Calculated properties

formula & space group & theory & result \\
\hline
LaMoN3 & R3c & r²SCAN & B/G 3.10; longitudinal acoustic velocity 5.56 km s⁻¹; shear sound velocity 2.64 km s⁻¹; average sound speed v_avg 2.97 km s⁻¹; Debye temperature (Θ_D) 375 K; amorphous limit of the lattice thermal conductivity 1.1 W m-1 K-1 \\
C24H44N2O4 & P-1 & r²SCAN+rVV10 & 2p orbital population per C atom (occupied states) 3.0; occupied C 2p band center relative to the valence band maximum -3.73 eV; 1s orbital population per H atom (occupied states) 0.7; occupied H 1s band center relative to the valence band maximum -4.05 eV; 2p orbital population per O atom (occupied states) 4.7; occupied O 2p band center relative to the valence band maximum -3.03 eV \\
ordered Zr0.5Ti0.5Pd2 & Cmcm & r²SCAN & CIE L* 76; CIELAB a* 1; b* coordinate in CIELAB colour space -2; C* (CIELAB color) 3 \\
TlMo3O8 & C2/m & r²SCAN+U & principal component of the electric field gradient at the thallium site -8.93 ×10²¹ V/m²; electric field gradient asymmetry η at the thallium nucleus 0.04 \\